Simulation summary

Calculations on the (100) surface of TiNiSi2 (Pmn21) (5.7 Å film) with vdW-DF-cx (remark: doubtful: it includes the strain energy of another functional's geometry) yield a surface energy of 1.86 J/m2.
Experimentally, K (bcc, Im-3m) has a work function of 2.24 eV. Calculations on the (111) face of K (potassium) (No. 229) (7.5 Å thick film) with DFT (PBEsol) yield a work function of 2.23 eV.
Calculations on Cd3HgZnTe5 (Cm) with DFT (PBE) yield a lattice constant a of 7.998 Å, a lattice constant b of 4.630 Å, a lattice constant c of 19.08 Å, a density of 5.891 g/cm³, a mean distance to the nearest neighbour of 2.809 Å and a mean distance from Zn to its 4 nearest neighbours of 2.752 Å.
With DFT (PBE), we obtain for the (11-20) face of RbLaO2 (No. 166) (3.8 Å thick film) a mean distance to the nearest neighbour of 2.333 Å, a distance between the film's outermost nuclei of 2.139 Å and a shortest distance between two atoms of 2.196 Å.
With vdW-DF-cx, we obtain for a N-on-O substitution (NO) (site 3 of 3) in Ta2O5 (tantalum pentoxide) (No. 65) (x_N = 5%) a net spin moment of the cell of 1 μB and a largest spin moment on one atom of 0.578 μB.
Calculations on CaLa (No. 221) with PET-OMAD-S (machine-learned potential) yield a volume of 37.4 Å³/atom.
Calculations on a (100)-oriented slab of LaNi2Si2 (thickness ≈ 8 Å, indices referred to the ordered cell, Ca substituted for the outermost La) with DFT (PBE) (remark: doubtful) yield a density of states within about 0.2 eV of the Fermi level of 0.569 states/eV per atom.
Calculations on a neutral H interstitial in Hf2SSeTe2 (P3m1) (24-atom cell, from the pure elements) with PBE+D3(BJ) yield a formation energy of 0.77 eV.
With AM05, we obtain for a neutral Al-on-Ga antisite defect (AlGa) in Ga2BAl3N6 (No. 157) (supercell size: 36 atoms, reference: pure elements) (remark: doubtful: it includes the strain energy of another functional's geometry) a formation energy of -1.55 eV.
In the lab, SiC (P63mc) shows a band gap of 3.3 eV (2H, 298 K, indirect, approximate). Calculations on 2H-silicon carbide (No. 186) with r2SCAN meta-GGA yield a calculated band gap of 2.70 eV.
With DFT (PBEsol), we obtain for the (10-10) face of AuCu3Sn4 (No. 164) (3.6 Å thick film) a work function of 4.38 eV.
Calculations on Sr3VRuO7 (No. 107) with vdW-DF-C09 yield a density of states within about 0.4 eV of the Fermi level of 0.434 states/eV per atom and a largest spin moment on one atom of 0.000 μB.
Calculations on TiZrGeSi3 (No. 21) with DFT (PBEsol) yield a density of 5.300 g/cm³, a mean distance to the nearest neighbour of 2.610 Å, a lattice constant a of 4.963 Å, a lattice constant b of 8.795 Å, a lattice constant c of 8.497 Å and a mean distance from Zr to its 10 nearest neighbours of 2.765 Å.
With DFT-LDA, we obtain for a neutral Ga vacancy (VGa) (site 3 of 4) in InGa4P4Sb (No. 8) (30-atom host supercell) (remark: doubtful: the moment doesn't fit the electron count, so bands are partly filled on this k-mesh) a calculated gap between filled and empty levels of 0.000 eV.
With DFT (PBEsol), we obtain for a Ru-on-Nb substitution (RuNb) in LiNbF6 (lithium hexafluoroniobate) (No. 148) (1 of 4 replaced) a net spin moment of the cell of 3 μB and a largest spin moment on one atom of 2.062 μB.
With DFT (PBEsol), we obtain for the (010) face of Mn2Fe2Co (No. 8) (3.6 Å thick film) (remark: doubtful) a magnetic moment of 1.91 μB/atom.
With r2SCAN meta-GGA, we obtain for TaNbS8 (No. 89) a volume of 18.9 Å³/atom.
Calculations on the (101) face of SrFe2As2 (Sr-122) (No. 139) (11.3 Å thick film) with DFT (PBE) (remark: doubtful) yield a work function of 4.25 eV.
With MACE-MPA-0+D3(BJ) (machine-learned potential), we obtain for a Sb-on-Ge substitution (SbGe) in HfGeO4 (hafnium germanate) (No. 88) (1 of 4 replaced) a substitution energy of 1.68 eV.
Calculations on a neutral Zr vacancy (VZr) (6-fold site) in Zr4Ru2N (No. 227) (supercell size: 28 atoms, reference: pure elements) with MACE-MPA-0 (machine-learned potential) yield a formation energy of 3.61 eV.
Calculations on a neutral As vacancy (VAs) in InGa3P3As (No. 156) (32-atom host supercell) with DFT (PBEsol) yield a mean outward shift of the defect site's first shell of neighbours of -0.134 Å and a largest shift of a host atom of 0.223 Å.
Calculations on a Sc-on-Mo substitution (ScMo) in TiMoSe4 (No. 187) (1 of 4 replaced) with PET-OMAD-S (machine-learned potential) (remark: doubtful: it includes the strain energy of another functional's geometry) yield a substitution energy of -0.56 eV.
Calculations on glaserite-type K3NaSe2O8 (P-3m1) with r2SCAN meta-GGA yield a calculated widest gap near the Fermi level of 4.704 eV and a calculated gap between filled and empty levels of 4.704 eV.
Calculations on the (100) surface of HfPtSi2 (Pmn21) (6.2 Å film) with AM05 yield a density of states within about 0.2 eV of the Fermi level of 0.443 states/eV per atom.
With PET-OMat-S (machine-learned potential), we obtain for the (11-20) surface of Li4CaMgSi2 (R3m) (4.5 Å film) a surface energy of 0.60 J/m2.
With vdW-DF, we obtain for CsKRb2Zr2F12 (P3m1) a volume of 19.1 Å³/atom.
With r²SCAN+D3(BJ), we obtain for a nanosheet of InAlS3 (No. 8) (3-layer-thick film) (remark: doubtful) an ionization potential of 6.83 eV.
With DFT (PBE), we obtain for Hf3Ti (No. 44) a formation energy of 0.03 eV/atom.
Calculations on a Ga-on-Si substitution (GaSi) (next to 4 C) in Si4C3Ge (No. 6) (1 of 16 replaced) with DFT (PBEsol) yield a density of states within about 0.4 eV of the Fermi level of 0.079 states/eV per atom.
Calculations on a sheet of ZrNBr (R-3m) (3 layers) with PET-OMat-S+D3(BJ) (machine-learned potential) yield a cleavage energy of 0.32 J/m2.
Calculations on Ba2CaWO6 (barium calcium tungstate) (No. 87) with DFT (PBE) yield a formation energy of -2.83 eV/atom.
Calculations on Cd2Sb2Te5 (No. 164) with PBE+D3(BJ) yield a calculated gap between filled and empty levels of 0.000 eV.